Computed values

r²SCAN-D4//ωB97X-D3(BJ) gives the process MoF2Cl(g) + e⁻ → MoF2(g) + Cl⁺(g) + 2e⁻ (remark: not checked against measurements) a thermochemical threshold energy at 0 K of 17.24 eV.
PBE0-D3(BJ)//ωB97X-D3(BJ) gives the gas-phase dissociative ionization e⁻ + Si(OMe)3(OAc) → Si(OMe)2(OAc) + OCH3⁺ (rearranged) + 2 e⁻ (remark: not checked against measurements) a thermochemical threshold energy at 0 K of 12.07 eV.
PBE0-D3(BJ)//ωB97X-D3(BJ) gives the gas-phase ion-pair formation e⁻ + HfH3 → HfH2⁺ + H⁻ + e⁻ (remark: not checked against measurements) a thermochemical threshold energy at 0 K of 9.55 eV.
r²SCAN-D4//ωB97X-D3(BJ) predicts that the gas-phase dissociative ionization e⁻ + VO(OiPr) → VO + OiPr⁺ (rearranged) + 2 e⁻ (remark: not checked against measurements) has a thermochemical threshold energy at 0 K of 9.47 eV.
B2GP-PLYP-D3(BJ)//ωB97X-D3(BJ) predicts that the gas-phase dissociative ionization e⁻ + InCl2(OSiMe3) → InCl(OSiMe3) + Cl⁺ + 2 e⁻ (remark: not checked against measurements) has a thermochemical threshold energy at 0 K of 16.58 eV.
r²SCAN-D4//ωB97X-D3(BJ) predicts that the gas-phase ion-pair dissociation e⁻ + SiHClBr2 → SiClBr2⁺ + H⁻ + e⁻ (remark: not checked against measurements) has a thermochemical threshold energy at 0 K of 10.68 eV.
r²SCAN-D4//ωB97X-D3(BJ) predicts that the gas-phase dissociative electron attachment e⁻ + ZnMe(OSiMe3) → ZnMe + OSiMe3⁻ (remark: not checked against measurements) has a thermochemical threshold energy at 0 K of 1.66 eV.
ωB97M-V//ωB97X-D3(BJ) gives the gas-phase dissociative ionization e⁻ + BF(OH2) → BF + H2O⁺ + 2 e⁻ (remark: not checked against measurements; the neutral has a lower form) a thermochemical threshold energy at 0 K of 12.52 eV.
B2GP-PLYP-D3(BJ)//ωB97X-D3(BJ) gives the gas-phase dissociative electron attachment e⁻ + AsCl2(OtBu) → AsCl(OtBu)⁻ + Cl (remark: not checked against measurements) a thermochemical threshold energy at 0 K of 1.97 eV.
ωB97M-V//ωB97X-D3(BJ) gives dissociative electron attachment to gas-phase TiCl3(NH2) yielding TiCl2(NH2)⁻ + Cl (remark: not checked against measurements; unsure, as CCSD(T) disagrees) a thermochemical threshold energy at 0 K of 2.48 eV.
ωB97M-V//ωB97X-D3(BJ) predicts that the gas-phase ion-pair formation e⁻ + GeOF → GeO⁺ + F⁻ + e⁻ (remark: not checked against measurements) has a thermochemical threshold energy at 0 K of 9.96 eV.
B2GP-PLYP-D3(BJ)//ωB97X-D3(BJ) predicts that electron-induced dipolar dissociation (DD) of an isolated CaBr molecule into Ca⁺ and Br⁻ (remark: not checked against measurements) has a thermochemical threshold energy at 0 K of 6.34 eV.
ωB97M-V//ωB97X-D3(BJ) predicts that dissociative electron attachment to gas-phase BiH2 yielding BiH⁻ + H (remark: not checked against measurements) has a thermochemical threshold energy at 0 K of 0.89 eV.
ωB97M-V//ωB97X-D3(BJ) gives the gas-phase dissociative electron attachment e⁻ + 4-MeOC6H4NH2 → C7H8NO⁻ (SMILES COc1ccc([NH])cc1) + H (parent molecule: 4-methoxyaniline) (remark: not checked against measurements) a thermochemical threshold energy at 0 K of 2.39 eV.
B2GP-PLYP-D3(BJ)//ωB97X-D3(BJ) predicts that the gas-phase dissociative ionization e⁻ + ZrHCl → ZrH + Cl⁺ + 2 e⁻ (remark: not checked against measurements; a ground state's spin is unsure) has a thermochemical threshold energy at 0 K of 18.20 eV.
CCSD(T)//ωB97X-D3(BJ) gives the MoF4 + O⁻ channel of DEA to gaseous MoOF4 (remark: not checked against measurements; some of this molecule's thresholds have a large triples correction) a thermochemical threshold energy at 0 K of 4.62 eV.